Computed values

surface decomposition of SiH3Cl* to SiH2Cl* + H* on the Si termination of tetragonal-phase WSi2(112)
functional: r2SCAN+rVV10//rev-vdW-DF2
remark: not checked against measurements
reaction energy (each species adsorbed separately): -1.35 eV

elementary step CH3C(C)NCCH* → CH3C(C)NC* + CH* on CoSi(100) with mixed Co/Si termination
functional: RPBE//rev-vdW-DF2
remark: not checked against measurements
reaction energy (each species adsorbed separately): 0.18 eV

the reaction SiH2SiH2* → 2 SiH2* on Ru/Si-terminated CsCl-type RuSi(110)
functional: optB88-vdW//rev-vdW-DF2
remark: not checked against measurements; a bond is so stretched that an adsorbate may be little more than its pieces
reaction energy (each species adsorbed separately): 0.27 eV

detachment of CH3C(CH2)(CH3)N from the Mo adatom of Mo(CH3C(CH2)(CH3)N)* on Mo(111), with CH3C(CH2)(CH3)N remaining on the surface
functional: RPBE//rev-vdW-DF2
remark: this method puts whole depositions too far uphill
reaction energy (each species adsorbed separately): 0.41 eV

the reaction CH3NHCHCH2* → CH3NHCCH2* + H* on Co(0001)
functional: r2SCAN+rVV10//rev-vdW-DF2
remark: not checked against measurements
reaction energy (each species adsorbed separately): -0.08 eV

otherwise H-covered Ge(001)-2×1, with one B atom as the first atom's partner in its dimer, reaction Cl* + H* → HCl(g) (recombinative desorption) at neighbouring atoms of two dimers in one row (Ge-Cl and Ge-H), no H on B, 2.56 nm² cell
functional: HSE06-D3(BJ)//r2SCAN+rVV10
remark: not checked against measurements
reaction energy (to the separated products): 2.27 eV

the reaction MoO2Br2* → MoO2Br* + Br* on Si-terminated tetragonal MoSi2(112) precovered with 12.1 O per nm², 1.24 nm² cell
functional: r2SCAN+rVV10//rev-vdW-DF2
remark: this method puts whole depositions too far uphill; the surface itself rearranges; the layer rearranges into a higher form than its reference, and a lower one may exist; it may split as it lands; the layer has a lower arrangement that the search missed; may include a further rebuilding of the surface
reaction energy (each species adsorbed separately): 0.52 eV

hydroxylated m-ZrO2(-111) surface (4.5 bridging OH/nm²), reaction MoCp2H2 → MoH(C5H5)2* + H* (MoCp2H2 = bis(cyclopentadienyl)dihydridomolybdenum), A = 1.33 nm² per cell
functional: HSE06-D3(BJ)//r2SCAN+rVV10
remark: not checked against measurements
reaction energy (from the separated reactants to the adsorbed products, with the surface annealed): -0.26 eV

OH-terminated amorphous Al2O3 (7.2 OH nm⁻²), reaction [C2H5O]* + Mo(cht)(CO)3 → [C2H5O]Mo(cht)(CO)2* + CO (Mo(cht)(CO)3 = tricarbonyl(cycloheptatriene)molybdenum) at a full inhibitor layer of ethanol (bound by EtOH + OH* → C2H5O* + H2O; 5.4 per nm²), A = 1.11 nm² per cell
functional: optB88-vdW//r2SCAN+rVV10
remark: not checked against measurements; one patch of a glass that a learned potential made; the slab has a lower form
reaction energy (from the separated reactants to the adsorbed products): 1.06 eV

OH-terminated amorphous SiO2 (4.1 OH nm⁻²), reaction Ru(tmm)(CO)3 → Ru(tmm)(CO)2* + CO (Ru(tmm)(CO)3 = tricarbonyl(trimethylenemethane)ruthenium) at a full inhibitor layer of trimethoxy(phenyl)silane (bound by SiPh(OMe)3 + H* → SiC8H11O2* + CH4O; 2.1 per nm²), less one molecule per cell,, A = 1.45 nm² per cell
functional: rev-vdW-DF2//r2SCAN+rVV10
remark: not checked against measurements; one patch of a glass that a learned potential made; the reference layer relaxed to a lower form; the slab has a lower form
reaction energy (from the separated reactants to the adsorbed products): 0.73 eV
reaction energy (from the separated reactants to the separated products): 0.84 eV

the reaction SiCl2I* → SiClI* + Cl* on Si-terminated MnP-type RhSi(011) (axes b < a < c)
functional: RPBE//rev-vdW-DF2
remark: not checked against measurements
reaction energy (each species adsorbed separately): -0.74 eV

surface reaction H2* → 2 H* over the Al-terminated (110) plane of Al3Ti
functional: optB88-vdW//rev-vdW-DF2
remark: not checked against measurements
reaction energy (each species adsorbed separately): -0.21 eV

amorphous InGaZnO4 with a surface OH concentration of 6.9 per nm², reaction O-GaEt2* + H2O → O-GaEt(OH)* + C2H6 (co-reactant's ligand exchange; following O-H* + GaEt3 → O-GaEt2* + C2H6; the grafted Ga is bonded to two O of the surface), A = 1.16 nm² per surface cell
functional: r2SCAN+rVV10
remark: not checked against measurements; one patch of a glass that a learned potential made
reaction energy (from the separated reactants to the separated products): -0.90 eV
reaction energy (from the separated reactants to the separated products, at the best site found): -1.18 eV
reaction energy (from the separated reactants to the adsorbed products, before desorption): -1.18 eV
desorption energy of the gaseous product: 0.28 eV

elementary step CH3C(CH2)NH2* → CH3C(CH2)NH* + H* at the Ni/Si-terminated (111) surface of NiSi
functional: rev-vdW-DF2
remark: not checked against measurements
reaction energy (each species adsorbed separately): -0.34 eV

splitting of surface-bound Sc(CH3CH(CH2)CH3)Cl2 into ScCl2 and CH3CH(CH2)CH3 adsorbates on the aluminum/scandium-terminated (111) face of Al3Sc
functional: r2SCAN+rVV10//rev-vdW-DF2
remark: this method puts whole depositions too far uphill
reaction energy (each species adsorbed separately): 0.12 eV

the reaction Al(N(CH3)2)2(iPr-amd)* → Al(N(CH3)2)(iPr-amd)* + N(CH3)2* on Al/Co-terminated CoAl(110), iPr-amd: N,N'-diisopropylacetamidinate
functional: rev-vdW-DF2
remark: this method puts whole depositions too far uphill
reaction energy (each species adsorbed separately): -0.83 eV